{"compound": "Zn2SnSiO6", "space_group": "#146", "system": "ε_biax = -2.4% in the (0001) plane", "method": "r²SCAN", "cell parameter a [Å]": 4.940, "c [Å]": 13.95, "ρ_calc [g/cc]": 6.315, "mean nearest-neighbor separation [Å]": 1.852, "shortest Sn–neighbor distance in the first coordination shell [Å]": 1.994, "maximum distance from Sn to its first-shell neighbors [Å]": 2.073}
{"compound": "Mg2HfSiO6", "space_group": "#146", "system": "ε_[0001] = +1.2%, uniaxial", "method": "PBE", "cell parameter a [Å]": 5.082, "c [Å]": 13.84, "ρ_calc [g/cc]": 5.652, "mean nearest-neighbor separation [Å]": 1.899, "shortest O–neighbor distance in the first coordination shell [Å]": 1.790, "maximum distance from O to its first-shell neighbors [Å]": 2.184}
{"compound": "VMoN2", "space_group": "#164", "method": "PBEsol", "cell parameter a [Å]": 2.783, "c [Å]": 5.449, "ρ_calc [g/cc]": 7.949, "mean nearest-neighbor separation [Å]": 2.084}
{"compound": "SnGe2Sb2Te6", "space_group": "#160", "method": "r2SCAN+rVV10", "cell parameter a [Å]": 4.257, "c [Å]": 64.56, "ρ_calc [g/cc]": 6.260, "mean nearest-neighbor separation [Å]": 2.940}